Computed values

At the r²SCAN+rVV10 level, the etch step (*NH)2(*O)SiF + HF(g) → (*NH)2SiF2 + *OH (HF breaking the Si-O back bond) on amorphous Si2N2O with NH2, OH and NH surface densities of 1.7, 3.4 and 3.4 nm⁻², respectively (starting coordination of the Si site: 1 F at 1.59 Å + 1 O at 1.64 Å + 2 N at 1.69, 1.71 Å, scissile bond 1.64 Å, A_cell = 1.18 nm²) (remark: one patch of a glass that a learned potential made; one site of one small amorphous model; the surface is metastable, as it has a lower form) shows a ZPE correction to E_a (adsorbed state → TS) of -0.01 eV and a vibrational zero-point correction to ΔE_ads of the unreacted molecule of 0.05 eV.
According to HSE06 ΔSCF, a Si atom (bonded to 1 N at 1.76 Å and 3 Si at 2.35 to 2.47 Å; 1.3 Å from the defect's centre; 0.7 Å into the Si from the interface) at an O vacancy (charge 0; 0.5 Å into the amorphous Si2N2O from the interface) in a stack of (001)Si/Si2N2O structure (remark: atoms' shifts narrowly missed their lab check; one small model of the interface; the frozen core made Si's shifts 12% too large in test molecules) has a Si 2p chemical shift relative to the same atom in the absence of the defect of -0.58 eV.
At the HSE06 on r²SCAN geometries level, interstitial Ag at the 90° Shockley partial in Si (Fd-3m) (Burgers vector 1/6⟨112⟩, line along ⟨110⟩, glide plane (111), core structure: glide set, with the double-period reconstruction, one defect per 15.4 Å of line) (remark: the same calculation in r2SCAN missed its lab check) shows a defect–dislocation binding energy at E_F = E_V + 0.09 eV, positive for attraction of 1.00 eV and a defect–dislocation binding energy at E_F = E_V + 0.97 eV, positive for attraction of 1.07 eV.
At the r²SCAN level, a Zn atom (bonded to 4 O; 3.00 Å from the defect) at an O vacancy holding one H (charge -1; as H on metal; the missing O was bonded to 1 In, 1 Ga and 2 Zn; nearest metals Ga at 1.7 Å, Zn at 1.9 Å, In at 2.1 Å, Zn at 2.2 Å and Zn at 3.4 Å) in non-crystalline InGaZnO4 formed by cooling at 270 kelvin per picosecond (remark: not checked against measurements; a learned potential made the glass; metals trap two of the electrons, and in HSE06 such forms are almost never as stable as charge +1; without the cell's charged background, about 0.2 eV higher per unit of positive charge; with the core hole its sign may differ) shows an initial-state ΔBE(Zn 1s) vs. the Zn mean in the defect-free film of -0.34 eV and a change in the atom's initial-state Zn 1s binding energy on introducing the defect of -0.06 eV.
At the r²SCAN+rVV10 level, wurtzite AlN co-doped with Ca (16.7% of cation sites) and Sn (16.7% of cation sites) (cell relaxed to zero stress, single Al32Ca8Sn8N48 SQS, lowest-energy polarization inversion path found with no imposed uniformity, 48 f.u.) shows a transition-state volume per cation of 24.46 Å3, a lattice parameter ratio c/a of the transition-state structure of 1.596 and a calculated energy gap (at the transition state) of 1.42 eV.
At the r²SCAN on r²SCAN+rVV10 geometries level, an O atom (bonded to C and Si; one of 2 alike) of intact adsorbed Si(OMe)4 on clean Cu(111) (coverage = 1.14/nm2) shows a ground-state q_Bader(O) of -1.38 e.
According to r²SCAN, a Ge(Si)-C(Si) pair in beta-Si3N4 (P63/m) (overall spin moment 0 μB when the defect charge is -2, 1 μB when it is -3, metastable arrangement when it is -2) (remark: one charge is never the lowest (negative U); such energies were too low in their lab check) has a vertical defect-to-conduction-band transition energy, initial charge -3 of 1.94 eV and a vertical emission energy for radiative hole capture at charge state -3 of 3.05 eV.
According to HSE06 on r²SCAN geometries, a Ga atom (bonded to 4 O at 1.85 to 1.86 Å) in amorphous In-Ga-Zn oxide (In:Ga:Zn = 1:4:1) (defect-free, quenched sample 6) (remark: such values missed their lab check; a learned potential made the glass) has a C_Q (e²qQ/h) of ⁷¹Ga of -11.6 MHz.
According to ωB97M-V/SMD//B3LYP-D4, aqueous-phase Ge–F scission of Ge(OH)3-F by HF (1 M etchant, 3 more waters treated explicitly, associative channel) (remark: this method missed its lab check) has a gas-phase electronic energy component of the Gibbs free energy of activation at 25 °C of -29.1 kJ/mol, an implicit-solvent correction to the activation free energy at 25 °C of -3.2 kJ/mol, a ZPE correction to the activation free energy at 25 °C of 5.8 kJ/mol, a thermal enthalpy contribution to ΔG‡ at 25 °C of -1.9 kJ/mol and an entropy term (-TΔS) of the free energy barrier at 25 °C of 54.0 kJ/mol.
According to r²SCAN+rVV10, the etch step HCl(g) → Cl (on 3 Ni) + H (on 3 Ni) (HCl breaking its H-Cl bond) on clean Ni(111) (0.83 nm² slab cell) has a zero-point energy correction to the reaction energy, from separated reactants to product of 0.03 eV.
According to PBEsol ΔSCF on r²SCAN geometries, Hf on Al's site next to Si on Al's site in alpha-Al2O3 (R-3c) (charge 0, atom: Hf with 6 O at 2.02 to 2.17 Å and 1 Si at 2.52 Å, part of the defect) (remark: such values missed their lab check, which had only other elements; the frozen core may make Hf's shifts 10 to 20% too large) has a ΔE_B(Hf 4f) relative to Hf_Al (q = +1) of -2.11 eV.
According to r²SCAN with half a core hole, an O atom (neighbours Ga at 1.86 Å (which has 4 O), Ga at 1.99 Å (4 O), In at 2.09 Å (6 O)) in amorphous InGaO_x (In/Ga = 1/5) (defect-free, melt-quenched sample 3, broadened by 1 eV, energy scale aligned to the experimental peak of ZnO) (remark: not checked against measurements; a learned potential made the glass) has a σ_peak (O K-edge absorption, 1st of 3 peaks) of 0.99 Mb, an absolute height of the 2nd of 3 peaks in the oxygen K-edge absorption spectrum of 0.95 Mb and an O K-edge absorption cross section at the 3rd of 3 peaks of 0.87 Mb.